Simulation summary

Task: estimate the r2SCAN+rVV10 result for V2P4S13 (P-1, no. 2).
Answer: mean on-site interatomic force constant (IFC) for V 178 N/m, mean on-site interatomic force constant (IFC) for P 363 N/m and mean on-site interatomic force constant (IFC) for S 165 N/m

Q: What does r2SCAN+SOC give for valence-band holes in C4H14CdCl4N2 (P21/c, no. 14)?
A: The thermoelectric power (TEP) at room temperature with doping of 1e+18 per cubic centimetre is 716 μV K⁻¹, the thermoelectric power (TEP) at room temperature with doping of 1e+19 per cubic centimetre is 518 μV K⁻¹, the thermoelectric power (TEP) at room temperature with doping of 1e+20 per cubic centimetre is 321 μV K⁻¹ and the thermoelectric power (TEP) at room temperature with doping of 1e+21 per cubic centimetre is 129 μV K⁻¹.